- 1T-NiTe2 in P-3m1, r2SCAN structure: LAK (remark: without dispersion, so weakly bound layers or chains may lie too far apart) ρ₀λ product along a (constant mean free path approximation) 15.9 ×10⁻¹⁶ Ω m², ρλ along the c axis at constant λ 15.2 ×10⁻¹⁶ Ω m², constant-mean-free-path ρλ (harmonic mean over the three principal axes) 15.6 ×10⁻¹⁶ Ω m²
- A15 V3Co, DFT-r2SCAN optimised crystal structure: r²SCAN ρλ at constant λ 13.9 ×10⁻¹⁶ Ω m²
- LaNiSi2 in Cmcm, r2SCAN structure, axes c < a < b: LAK ρ₀λ product along a (constant mean free path approximation) 14.9 ×10⁻¹⁶ Ω m², (ρ₀λ)_b, constant mean free path 24.1 ×10⁻¹⁶ Ω m², ρλ along the c axis at constant λ 11.5 ×10⁻¹⁶ Ω m², constant-mean-free-path ρλ (harmonic mean over the three principal axes) 15.4 ×10⁻¹⁶ Ω m²
- C15 Al2Ca, DFT-r2SCAN optimised crystal structure: LAK ρλ at constant λ 11.7 ×10⁻¹⁶ Ω m²
- Y3Ni7B2 in P63/mmc, r2SCAN structure: r²SCAN + SOC ρ₀λ product along a (constant mean free path approximation) 21.1 ×10⁻¹⁶ Ω m², ρλ along the c axis at constant λ 18.2 ×10⁻¹⁶ Ω m², constant-mean-free-path ρλ (harmonic mean over the three principal axes) 20.0 ×10⁻¹⁶ Ω m²
- tetragonal ScNi4As2 in P42/mnm, DFT-r2SCAN optimised crystal structure: r²SCAN ρ₀λ product along a (constant mean free path approximation) 24.1 ×10⁻¹⁶ Ω m², ρλ along the c axis at constant λ 10.5 ×10⁻¹⁶ Ω m², constant-mean-free-path ρλ (harmonic mean over the three principal axes) 16.9 ×10⁻¹⁶ Ω m²
- orthorhombic Lu3Ir2Ge3 in Cmcm, r2SCAN-relaxed structure, a < b < c: HSE06 ρ₀λ product along a (constant mean free path approximation) 17.2 ×10⁻¹⁶ Ω m², (ρ₀λ)_b, constant mean free path 38.2 ×10⁻¹⁶ Ω m², ρλ along the c axis at constant λ 30.9 ×10⁻¹⁶ Ω m², constant-mean-free-path ρλ (harmonic mean over the three principal axes) 25.7 ×10⁻¹⁶ Ω m²
- LaNiAsO in P4/nmm, r2SCAN structure: r²SCAN ρ₀λ product along a (constant mean free path approximation) 11.6 ×10⁻¹⁶ Ω m², ρλ along the c axis at constant λ 1940 ×10⁻¹⁶ Ω m², constant-mean-free-path ρλ (harmonic mean over the three principal axes) 17.3 ×10⁻¹⁶ Ω m²